Simulation summary

r2SCAN run on MgNi₂Te₃ (P6₃22) (remark: doubtful: the cell and its end members may not have kept one structure) finished: mixing energy relative to MgTe and NiTe in the P63/mmc structure = 187.4 meV/atom
PBEsol run on PdCu₃Ga₃(0001) surface (P6₃/m), 8.3 Å slab finished: electronic DOS in a window of about ±0.2 eV centered on the Fermi energy = 0.400 states/eV per atom
PBEsol run on CoNi₃(112̄0) surface (P6̄m2), 3.7 Å slab finished: electronic DOS in a window of about ±0.2 eV centered on the Fermi energy = 1.703 states/eV per atom, spin polarisation near the Fermi level = -80.07 %, largest on-site spin moment = 1.973 μB
PBEsol run on MoO₂ (molybdenum(IV) oxide), film with its surfaces parallel to the (111) planes, ~8 Å thick finished: calculated E_gap = 0.1 eV
r2SCAN+rVV10 run on Rb3FeO3 (C2/m), Sn substituting for Fe, 1 in 6 (remark: doubtful: it includes the strain energy of another functional's geometry) finished: substitution energy = 0.8 eV
r2SCAN run on SrCa6Mg2 (P4/mmm), La substituting for Ca (site 2 of 3), 1 in 24 finished: substitution energy = 0.3 eV
optB86b-vdW run on ZnTa₂O₆ (zinc tantalate) (P4₂/mnm) (remark: doubtful: it includes the strain energy of another functional's geometry) finished: E_form = -2.7 eV per atom
HSE06 run on PuOF (plutonium(III) oxyfluoride) (P4/nmm), (100) facet, 5.9 Å slab (remark: doubtful: it includes the strain energy of another functional's geometry) finished: γ_surf = 0.7 J/m2